Simulation summary

Ba4GeBr10 [I4/m] / r2SCAN meta-GGA (remark: doubtful) / hole effective mass (harmonic mean over directions): 1.010 m_0
Sn3S5Te [P31m] / HSE03 (remark: doubtful) / hole effective mass (harmonic mean over directions): 0.913 m_0